- V₃W₃Ge₂ (101̄0) in No. 155, 3.9 Å slab: HSE06 computed band gap 0.00 eV
- NiSiP₂ in No. 156: HSE06 computed band gap 0.00 eV
- Ca5Mg in P-6m2, (11-20) surface, 7.6 Å film: MVS computed band gap 0.00 eV
- InGaNAs in No. 156: PBEsol computed band gap 0.00 eV
- Y₂ZrP₃ (100) in No. 139, 9.7 Å slab: HSEsol+SOC computed band gap 0.00 eV
- Pd₆Au₅Ag in No. 10: HSE06 computed band gap 0.00 eV
- HfVO4, (001) film, about 10 Å thick ({110} on the underlying tetragonal axes), with S for the outermost O: HSE06 computed band gap 0.00 eV
- Pt₇Ag₄ (100) in No. 12, 8.9 Å slab: HSE06 computed band gap 0.00 eV
- LaYFe₂CGe₂ in No. 8: vdW-DF3-opt2 computed band gap 0.00 eV
- Ag₅Cu₂ (112̄0) in No. 166, 7.0 Å slab: BEEF-vdW computed band gap 0.00 eV
- CsLi₂Sb (100) in No. 59, 14.3 Å slab: r²SCAN computed band gap 1.41 eV
- CaNb₂Ru₃ in No. 123: r²SCAN+SOC computed band gap 0.00 eV